Within r²SCAN, Nb₃Hf₅ (Pmmn) is found to have an E_form of 0.02 eV per atom.

CuRuO3 (P-1) was studied in r²SCAN, where its E_form equals -0.98 eV per atom.

Within r²SCAN, WTiN₃ (Pnma) is found to have an E_form of -0.94 eV per atom.

Within r2SCAN+rVV10, Cr₃LaAs₃ (P4/nmm) is found to have an E_form of -0.53 eV per atom.

Within r2SCAN+rVV10, TiBi₂Te₅ (P-3) (treated as non-magnetic) is found to have an E_form of -0.45 eV per atom.

Within r²SCAN, BeSrSi₅ (Cmc2₁) is found to have an E_form of -0.10 eV per atom.

Within r²SCAN, ZnRhYSi (Pnma) (treated as non-magnetic) is found to have an E_form of -0.81 eV per atom.

Within r²SCAN, HgBaGe₂O₆ (P2₁/c) is found to have an E_form of -1.84 eV per atom.

Cu2HgSn2O4 (Pm) was studied in r2SCAN+rVV10, where its E_form equals -1.24 eV per atom.

Within r2SCAN+U+rVV10, SnVF4 (Pna21) is found to have an E_form of -2.69 eV per atom.

CrFe₂NaOF₈ (Pnma) was studied in r2SCAN+U, where its E_form equals -2.67 eV per atom.

GaSc₂B₂ (P-3m1) was studied in r²SCAN, where its E_form equals -0.58 eV per atom.

Within r2SCAN+rVV10, BiAgCu (P1) is found to have an E_form of 0.06 eV per atom.

Zr₂Y₂O₂N₂I₃F (P2₁/m) was studied in r2SCAN+rVV10, where its E_form equals -2.64 eV per atom.

Within r2SCAN+rVV10, InRuAs₂ (P-3m1) is found to have an E_form of -0.12 eV per atom.

ScYF₆ (Pmn2₁) was studied in r²SCAN, where its E_form equals -4.35 eV per atom.

Within r²SCAN, Sc₃B (P-6m2) is found to have an E_form of -0.32 eV per atom.

OsCuCa₃O₆ (R-3c) was studied in r²SCAN, where its E_form equals -2.22 eV per atom.

AlScCa₃Sb₄ (C2/m) was studied in r²SCAN, where its E_form equals -0.99 eV per atom.

Within r²SCAN, MoCaNa₂O₄ (Pmn2₁) is found to have an E_form of -2.18 eV per atom.

SnLu₂O₄ (P2₁/c) was studied in r2SCAN+rVV10, where its E_form equals -3.14 eV per atom.

Within r2SCAN+U, Co₃Cu₂O₅ (P-3m1) is found to have an E_form of -1.04 eV per atom.

Within r²SCAN, Co₉MnZr₂Lu₄Si₂ (P-3m1) is found to have an E_form of -0.35 eV per atom.

Within r²SCAN, NiPd (P4/mmm) is found to have an E_form of 0.03 eV per atom.

Within r²SCAN, Sc3InN4 (Amm2) is found to have an E_form of -1.49 eV per atom.

Within r²SCAN, NiO2 (P42/mnm) (no spin) is found to have an E_form of -0.76 eV per atom.

Zr₂SiN₄ (P2₁/c) was studied in r²SCAN, where its E_form equals -1.52 eV per atom.

Within r²SCAN, sodium potassium fluorosilicate (Pna2₁) is found to have an E_form of -3.37 eV per atom.

Within r2SCAN+rVV10, VOSe (P2/m) is found to have an E_form of -1.71 eV per atom.

Within r2SCAN+rVV10, Ti₃Te₇ (C2/m) is found to have an E_form of -0.73 eV per atom.

K₅SiN₃ (P2₁/m) was studied in r²SCAN, where its E_form equals -0.41 eV per atom.

Within r2SCAN+rVV10, CrZnTe₂ (I-42d) is found to have an E_form of -0.30 eV per atom.